- C6H7ClO4S (space group P212121): r2SCAN+rVV10 S 3p PDOS per atom integrated over occupied states 1.3, occupied S 3p band center relative to the valence band maximum -7.30 eV, Cl 3p PDOS per atom integrated over occupied states 5.1, occupied Cl 3p band center relative to the valence band maximum -2.69 eV
- Hg₂P₂Se₆ (space group C2/c): r²SCAN E_g (r2SCAN, no SOC) 1.44 eV